Simulation summary

With r2SCAN meta-GGA, we obtain for Ti17O24S10 in #5 a formation energy of -2.76 eV/atom.

Calculations on A15 Nb3Os in Pm-3n with r2SCAN meta-GGA yield a formation energy of -0.31 eV/atom.

Calculations on niobium selenide (NbSe3) in #11 with r2SCAN+rVV10 yield a formation energy of -0.77 eV/atom.

With r2SCAN meta-GGA, we obtain for NiSiP in #198 a formation energy of -0.14 eV/atom.

With r2SCAN meta-GGA, we obtain for sodium calcium yttrium fluoride (NaCaYF6) in #143 a formation energy of -4.09 eV/atom.

With r2SCAN meta-GGA, we obtain for zinc molybdenum nitride (ZnMoN2) in #186 a formation energy of -0.42 eV/atom.

With r2SCAN+rVV10, we obtain for lithium lead chloride (LiPbCl3) in #161 a formation energy of -1.69 eV/atom.

With r2SCAN meta-GGA, we obtain for Sr2SnB6S12 in R-3 a formation energy of -0.88 eV/atom.

Calculations on Li4BN2(N3) in #65 with HSE06 hybrid DFT yield a formation energy of -0.52 eV/atom.

Calculations on AgO in I41/a with r2SCAN meta-GGA yield a formation energy of -0.15 eV/atom. Experiment gives AgO (P21/c) a formation enthalpy of -0.065 eV/atom (298 K).

With r2SCAN meta-GGA, we obtain for A15 V3Pt in Pm-3n a formation energy of -0.49 eV/atom.

Calculations on Th2BiSb in P4/mmm with r2SCAN meta-GGA yield a formation energy of -0.91 eV/atom.

Calculations on sodium iron arsenide (NaFe2As2) in #139 (no spin) with r2SCAN meta-GGA yield a formation energy of -0.07 eV/atom.

Calculations on sodium bismuth titanium oxide (NaBiTi2O6) in #146 with r2SCANh yield a formation energy of -2.65 eV/atom.

With r2SCAN meta-GGA, we obtain for strontium manganese indium hydride (SrMnInH6) in #216 a formation energy of -0.15 eV/atom.

Calculations on YC2H in #63 with r2SCAN meta-GGA yield a formation energy of -0.12 eV/atom.

Calculations on ScH3 in Pm-3n with r2SCAN meta-GGA yield a formation energy of -0.50 eV/atom.

With r2SCAN meta-GGA, we obtain for magnesium tungsten boride (MgWB4) in #65 a formation energy of -0.17 eV/atom.

Calculations on WO3 in P4/nmm with r2SCAN meta-GGA yield a formation energy of -2.31 eV/atom. Experiment gives WO3 (P21/c) a formation enthalpy of -201.45 kcal/mol (298 K, yellow form).

Calculations on palladium indium antimonide (PdInSb) in #139 with r2SCAN meta-GGA yield a formation energy of -0.31 eV/atom.

Calculations on Ba2NH in #164 with r2SCAN+rVV10 yield a formation energy of -0.73 eV/atom.

Calculations on intermetallic CuAuBi2 in #164 with r2SCAN meta-GGA yield a formation energy of 0.05 eV/atom.

With r2SCAN meta-GGA, we obtain for Li4NH in #166 a formation energy of -0.39 eV/atom.

With r2SCAN+rVV10, we obtain for Cd2WS4Br2 in Cm a formation energy of -0.64 eV/atom.

Calculations on lead thorium fluoride (PbThF6) in #187 with r2SCAN+rVV10 yield a formation energy of -3.73 eV/atom.

With r2SCAN meta-GGA, we obtain for Nb6Cu4Ga3 in P212121 a formation energy of -0.24 eV/atom.

With HSE06 hybrid DFT, we obtain for TlAsO3 in #28 a formation energy of -1.08 eV/atom.

With r2SCAN meta-GGA, we obtain for intermetallic Zr2PtZn in #225 a formation energy of -0.59 eV/atom.

Calculations on PtIr2(NH3)10Cl10 in #12 with r2SCAN+D4 yield a formation energy of -0.62 eV/atom.

With r2SCAN meta-GGA, we obtain for molybdenum boride (Mo3B4) in #71 a formation energy of -0.43 eV/atom.

Calculations on barium platinum vanadium oxide (BaPtV2O8) in #12 with r2SCAN meta-GGA yield a formation energy of -2.29 eV/atom.

Calculations on Na11Si6As5Te22 in C2 with r2SCAN+rVV10 yield a formation energy of -0.47 eV/atom.